Simulation summary

Q: What does PET-OMat-S (machine-learned potential) give for Sr2NiSi3 (P-62m)?
A: The formation energy is -0.46 eV/atom.

Task: estimate the PET-OMAD-S+D3(BJ) (machine-learned potential) result for Cd2Hg3S2Te3 (No. 8).
Answer: formation energy -0.23 eV/atom